{"compound": "a-Ga-Zn-O (cation ratio Ga:Zn = 1:1)", "system": "O atom (of a hydroxyl; neighbours Zn at 1.95 Å (which has 4 O), Zn at 1.95 Å (4 O), Zn at 2.35 Å (4 O); H at 0.970 Å; 0.97 Å from the defect) at interstitial H (charge +1; as a hydroxyl; nearest metals Zn at 2.3 Å, Zn at 2.4 Å, Zn at 2.5 Å, Zn at 2.8 Å and Zn at 3.2 Å)", "method": "HSE06 ΔSCF on r2SCAN geometries", "remark": "a learned potential made the glass; without the cell's charged background, about 0.2 eV higher per unit of positive charge", "O 1s core-level binding energy shift relative to the O average in the defect-free film [eV]": 1.76}
{"compound": "m-phase HfO2(001) on an amorphous SiO2 layer", "system": "O atom (bonded to 3 Hf at 2.02 to 2.09 Å; 2.9 Å from the defect's centre; 3.2 Å into the monoclinic HfO2 from the interface) at an O vacancy with added 2 H (charge -2; 1.2 Å into the monoclinic HfO2 from the interface) in a stack", "method": "r2SCAN ΔSCF on HSE06 geometries", "remark": "atoms' shifts narrowly missed their lab check; one small model of the interface", "O 1s BE shift vs. the mean BE inside defect-free m-HfO2 [eV]": -0.46}
{"compound": "SiO2 on the basal planes of 4H-SiC", "system": "O atom (bonded to 1 C at 1.48 Å and 1 Si at 1.69 Å with an angle of 120°; 5.1 Å from the defect's centre; 0.6 Å into the amorphous SiO2 from the interface at the C face (000-1) of 4H-SiC) at an O vacancy (charge 0; 1.7 Å into the amorphous SiO2 from the interface at the C face (000-1) of 4H-SiC) in a stack", "method": "r2SCAN ΔSCF on HSE06 geometries", "remark": "atoms' shifts narrowly missed their lab check; one small model of the interface", "defect-induced shift in the O 1s binding energy of the same atom [eV]": -0.01}
{"compound": "hydroxylated α-Al2O3(0001) termination with 15.3 μ-OH/nm²", "system": "O atom (in a molecule with no bond to the surface; bonded to C; accepting 3 H bonds from O) of intact adsorbed hexafluoroacetylacetone (enol), coverage 0.73 per nm²", "method": "r2SCAN ΔSCF on r2SCAN+rVV10 geometries", "remark": "not checked against measurements; at best metastable, as a reacted form is lower; less sure, as electrons probably drifted into a level that the hole pulls down; a charge-transfer final state, so the main line may lie higher", "core-level O 1s binding-energy shift (relative to O bonded to C in gaseous Hhfac) [eV]": -1.51, "final-state (screening) part of the O 1s shift (relative to O bonded to C in gaseous Hhfac) [eV]": -1.31}
{"compound": "SiO2-on-silicon system with (110) substrate orientation", "system": "O atom (bonded to 2 Si at 1.61 to 1.67 Å with an angle of 137°; 3.3 Å from the defect's centre; 0.4 Å into the amorphous SiO2 from the interface) at a Si dangling bond (backed by three Si, a centre of the Pb family) (charge -1; 0.6 Å into the Si from the interface) in a stack", "method": "HSE06 ΔSCF", "remark": "atoms' shifts narrowly missed their lab check; one small model of the interface", "defect-induced shift in the O 1s binding energy of the same atom [eV]": -0.59}
{"compound": "InGaZnO4", "space_group": "P2/m", "system": "Li on Zn's site next to Mg on Zn's site, Ga and Zn ordered in rows, charge -1, atom: O with 2 Ga at 1.87 Å, 1 Li at 2.03 Å and 1 Mg at 2.15 Å, 2.0 Å from the defect", "method": "HSE06 ΔSCF on r2SCAN geometries", "remark": "such values missed their lab check", "O 1s BE shift referenced to the same crystallographic site in the pristine host [eV]": -0.64, "O 1s core-level shift with respect to the site-averaged pristine bulk value [eV]": -0.37}
{"compound": "a-In-Zn-O (cation ratio In:Zn = 1:3)", "system": "O atom (neighbours Zn at 2.00 Å (which has 5 O), In at 2.03 Å (5 O), In at 2.05 Å (4 O); 2.31 Å from the defect) at an O vacancy (charge +2; the missing O was bonded to 2 In and 2 Zn; nearest metals In at 2.1 Å, Zn at 2.6 Å, Zn at 2.6 Å, In at 2.7 Å and Zn at 3.2 Å)", "method": "r2SCAN ΔSCF", "remark": "not checked against measurements; a learned potential made the glass; includes a lasting rearrangement of the glass; without the cell's charged background, about 0.2 eV higher per unit of positive charge", "O 1s core-level binding energy shift relative to the O average in the defect-free film [eV]": 0.40}
{"compound": "Ru(0001)-p(2×2)-O (θ = 1/4, hcp sites)", "system": "O atom (bonded to H and C, and to Ru of the surface; donating an H bond to O) of intact adsorbed BuOH, coverage 0.99 per nm²", "method": "r2SCAN ΔSCF on r2SCAN+rVV10 geometries", "remark": "not checked against measurements", "core-level O 1s binding-energy shift (relative to O bonded to H and C in gaseous BuOH, after adding the adsorbate-free surface's work function) [eV]": -0.56, "initial-state part of the O 1s shift (relative to O bonded to H and C in gaseous BuOH, after adding the adsorbate-free surface's work function) [eV]": 2.40, "final-state (screening) part of the O 1s shift (relative to O bonded to H and C in gaseous BuOH, after adding the adsorbate-free surface's work function) [eV]": -2.96}
{"compound": "hydroxylated (-111) face of monoclinic-phase ZrO2 bearing 4.5 bridging OH groups per square nanometer", "system": "O atom (bonded to Ru, and to Zr of the surface; one of 2 alike) of intact adsorbed RuO4, coverage 0.75 per nm²", "method": "r2SCAN ΔSCF on r2SCAN+rVV10 geometries", "remark": "not checked against measurements; a bond of the surface opens; less sure, as electrons probably drifted into a level that the hole pulls down", "O 1s CLS vs. Ru-bonded O in gas-phase RuO4 [eV]": -4.01, "O 1s BE shift due to final-state effects, referenced to O bound to Ru in RuO4 vapor [eV]": -2.17}
{"compound": "amorphous SiO2 surface with OH at an areal density of 4.1 nm⁻²", "system": "O atom (in a molecule with no bond to the surface; bonded to H and P; donating an H bond to O) of intact adsorbed BuPO3H2, coverage 0.69 per nm²", "method": "PBEsol ΔSCF on r2SCAN+rVV10 geometries", "remark": "not checked against measurements; one small patch, and a learned potential made the glass; the surface is metastable, as it has a lower form", "core-level O 1s binding-energy shift (relative to O bonded to H and P in gaseous BuPO3H2) [eV]": -0.71}
{"compound": "Si(100)-(2×1) with every dimer capped by one OH and one H, the OH groups aligned on one side of the row", "system": "O atom (in C5H8O2; bonded to C, and to Si of the surface; accepting an H bond from O) of reacted acetylacetone (enol) (inserted into a surface Si-Si bond), coverage 0.85 per nm²", "method": "PBEsol ΔSCF on r2SCAN+rVV10 geometries", "remark": "not checked against measurements; other products may be lower", "O 1s binding energy shift relative to O bonded to C in gas-phase acetylacetone [eV]": -0.90}
{"compound": "pristine C54 TiSi2(001)", "system": "O atom (bonded to Si and Ti of the surface; one of 2 alike) of reacted O3 (split into 3 × O (on Si and Ti)), coverage 0.64 per nm²", "method": "RPBE ΔSCF on r2SCAN+rVV10 geometries", "remark": "not checked against measurements; the thin slab distorts; the surface is metastable, as it has a lower form; other products may be lower", "O 1s XPS chemical shift referenced to O bonded to O in gas-phase O3, with the work function of the surface without adsorbate added [eV]": -7.74}
{"compound": "monoclinic gallia", "system": "Al_Ga–v_Ga center, charge -3, on the Ga site with 4 O at 1.84 to 1.87 Å, atom: O with 1 Al at 1.87 Å and 2 Ga at 1.91 Å, 1.8 Å from the defect", "method": "r2SCAN ΔSCF", "remark": "such values missed their lab check", "O 1s BE shift referenced to the same crystallographic site in the pristine host [eV]": -1.87, "O 1s core-level shift with respect to the site-averaged pristine bulk value [eV]": -2.09, "O 1s BE shift due to initial-state effects, relative to the same lattice site in the pristine bulk [eV]": -2.05, "final-state relaxation contribution to the O 1s BE shift from the perfect-lattice value at the same site [eV]": 0.18}
{"compound": "a-HfO2/a-SiO2 between TiN(001) electrodes with 1.7 extra O atoms per nm²", "system": "O atom (bonded to 3 Hf at 2.11 to 2.13 Å; 2.7 Å from the defect's centre; 4.3 Å into the amorphous HfO2 from the electrode's outer plane) at H on O's site (2.1 Å into the amorphous HfO2 from the electrode's outer plane) in a stack", "method": "r2SCAN ΔSCF", "remark": "atoms' shifts narrowly missed their lab check; one small model of the interface; the shift's zero is unsure by a few tenths of an eV", "O 1s core-level shift relative to the mean binding energy 3 to 5.5 Å from the metal in defect-free amorphous HfO2 [eV]": 0.18}
{"compound": "a-Al2O3/a-SiO2 stack", "system": "O atom (bonded to 3 Al at 1.80 to 1.87 Å; 2.7 Å from the defect's centre; 4.6 Å into the amorphous Al2O3 from the interface) at an O vacancy (charge +2; 4.4 Å into the amorphous Al2O3 from the interface) in a stack", "method": "r2SCAN ΔSCF on HSE06 geometries", "remark": "atoms' shifts narrowly missed their lab check; one small model of the interface; includes a wider rearrangement of the stack", "defect-induced shift in the O 1s binding energy of the same atom [eV]": 2.92}
{"compound": "In-Ga-Zn oxide (amorphous, 3:1:2 metal atomic ratio)", "system": "O atom (of a hydroxyl; neighbours Zn at 2.02 Å (which has 4 O), In at 2.13 Å (5 O), In at 2.38 Å (5 O); H at 0.970 Å; 0.97 Å from the defect) at interstitial H (charge +1; as a hydroxyl; nearest metals Zn at 2.5 Å, In at 2.5 Å, Zn at 2.7 Å, In at 2.8 Å and Ga at 3.5 Å)", "method": "r2SCAN ΔSCF", "remark": "a learned potential made the glass; includes a lasting rearrangement of the glass; without the cell's charged background, about 0.2 eV higher per unit of positive charge", "O 1s core-level binding energy shift relative to the O average in the defect-free film [eV]": 2.06}
{"compound": "Al2O3 on (0001) GaN", "system": "O atom (bonded to 3 Al at 1.70 to 1.88 Å; 5.0 Å from the defect's centre; 5.1 Å into the amorphous Al2O3 from the interface at the Ga face (0001) of GaN) at an O vacancy (charge 0; 3.6 Å into the amorphous Al2O3 from the interface at the Ga face (0001) of GaN) in a stack", "method": "HSE06 ΔSCF", "remark": "atoms' shifts narrowly missed their lab check; one small model of the interface; the glass has partly ordered", "defect-induced shift in the O 1s binding energy of the same atom [eV]": 0.01}
{"compound": "a-Al2O3/a-In3GaZn2O8 stack", "system": "O atom (bonded to 3 Al at 1.73 to 1.89 Å; 2.9 Å from the defect's centre; 3.2 Å into the amorphous Al2O3 from the interface) at an O vacancy with added N (charge -1; 5.3 Å into the amorphous Al2O3 from the interface) in a stack", "method": "PBEsol ΔSCF on HSE06 geometries", "remark": "atoms' shifts narrowly missed their lab check; one small model of the interface", "defect-induced shift in the O 1s binding energy of the same atom [eV]": -0.43, "initial-state term of ΔE_B(O 1s) relative to the same atom in the defect-free model [eV]": -0.43, "final-state contribution to the O 1s core-level shift relative to the same atom without the defect [eV]": 0.00}
{"compound": "Al2O3 on (0001) Al0.25Ga0.75N", "system": "O atom (bonded to 3 Al at 1.78 to 2.00 Å; 6.4 Å from the defect's centre; 5.0 Å into the amorphous Al2O3 from the interface at the Ga face (0001) of Al0.25Ga0.75N) at an O vacancy (charge 0; 3.2 Å into the amorphous Al2O3 from the interface at the N face (000-1) of Al0.25Ga0.75N) in a stack", "method": "HSE06 ΔSCF", "remark": "atoms' shifts narrowly missed their lab check; one small model of the interface; the glass has partly ordered", "defect-induced shift in the O 1s binding energy of the same atom [eV]": -0.01}
{"compound": "bixbyite indium sesquioxide", "space_group": "Ia-3, cubic", "system": "Mg_In–v_O center, charge +1, on the In site with 6 O at 2.13 to 2.23 Å, atom: O with 1 Mg at 2.10 Å and 3 In at 2.11 to 2.27 Å, 2.1 Å from the defect", "method": "PBEsol ΔSCF on r2SCAN geometries", "remark": "such values missed their lab check", "O 1s XPS chemical shift relative to the defect-free host [eV]": 0.34}
{"compound": "HfO2/SiO2/Si(001)", "system": "O atom (bonded to 2 Si at 1.60 to 1.73 Å with an angle of 159°; 3.3 Å from the defect's centre; at the Si/SiO2 interface at the channel's upper face) at interstitial H (charge -1; 0.4 Å into the Si from the Si/SiO2 interface at the channel's upper face) in a stack", "method": "r2SCAN ΔSCF on HSE06 geometries", "remark": "atoms' shifts narrowly missed their lab check; one small model of the interface", "O 1s binding energy shift with respect to the average peak position within the amorphous SiO2 on top of the channel without the defect [eV]": -2.27}
{"compound": "In-Ga-Zn oxide (amorphous, 4:1:1 metal atomic ratio)", "system": "O atom (neighbours Ga at 1.81 Å (which has 4 O), In at 2.18 Å (6 O), In at 2.20 Å (5 O); 2.52 Å from the defect) at an O vacancy (charge +2; the missing O was bonded to 3 In and 1 Ga; nearest metals In at 2.2 Å, Ga at 2.2 Å, In at 2.4 Å, In at 2.7 Å and Zn at 3.0 Å)", "method": "r2SCAN ΔSCF", "remark": "not checked against measurements; a learned potential made the glass; includes a lasting rearrangement of the glass; without the cell's charged background, about 0.2 eV higher per unit of positive charge", "O 1s core-level binding energy shift relative to the O average in the defect-free film [eV]": 0.28}
{"compound": "amorphous In-Ga-Zn oxide (In:Ga:Zn = 2:1:2)", "system": "O atom (neighbours Zn at 1.96 Å (which has 4 O), In at 2.08 Å (5 O), In at 2.09 Å (6 O); 3.01 Å from the defect) at an O vacancy (charge 0; the missing O was bonded to 1 In and 2 Ga; nearest metals Ga at 1.6 Å, Ga at 1.6 Å, In at 2.7 Å, Ga at 3.2 Å and Zn at 3.3 Å)", "method": "r2SCAN ΔSCF", "remark": "not checked against measurements; a learned potential made the glass", "O 1s core-level binding energy shift relative to the O average in the defect-free film [eV]": -0.49}
{"compound": "a-In-Zn-O (cation ratio In:Zn = 1:5)", "system": "O atom (neighbours Zn at 2.03 Å (which has 4 O), In at 2.15 Å (5 O), In at 2.21 Å (5 O), In at 2.28 Å (6 O); 2.7 Å from the defect) at an O vacancy (charge 0; the missing O was bonded to 1 In and 3 Zn; nearest metals Zn at 1.7 Å, Zn at 1.8 Å, Zn at 2.1 Å, In at 2.2 Å and Zn at 2.9 Å)", "method": "HSE06 ΔSCF on r2SCAN geometries", "remark": "not checked against measurements; a learned potential made the glass; it may ionize in a larger cell", "O 1s core-level binding energy shift relative to the O average in the defect-free film [eV]": 0.14}